NbC (Fm-3m), interstitial F, another low site, F takes a site of C and pushes that atom out, F next to 6 Nb and 4 C, host C displaced off the lattice sites, 0.42 Å from the nearest ideal C site / r²SCAN / energy quantum of the softest of the three localised fluorine vibrations with the host held fixed 32 meV / ħω_2 of F in the frozen host (ω$_{1}$ ≤ ω$_{2}$ ≤ ω$_{3}$) 34 meV / highest vibrational mode energy ħω of F (host atoms fixed) 42 meV
4H-carborundum, H$_{i}$–Ti$_{Si}$, 4H polytype, charge 0, spin 1/2, on the quasi-cubic site of Si, about Cs symmetry, nucleus: Si with 4 C at 1.88 to 1.91 Å, 3.39 Å from the atom with the most spin / r²SCAN on HSE06 geometries (remark: this charge is never the stable one) / N↑ − N↓ in the atom's Voronoi cell 0.019 electrons